Calculated properties

Task: estimate the r2SCAN meta-GGA result for the (110) surface of Ti2CN [P4/mmm].
Answer: DFT-r2SCAN adsorption energy of atomic hydrogen 0.04 eV

Q: What does HSE06 hybrid DFT give for MgAlO(BO3) [Pmc2_1]?
A: The theoretical Eg^dir is 5.96 eV.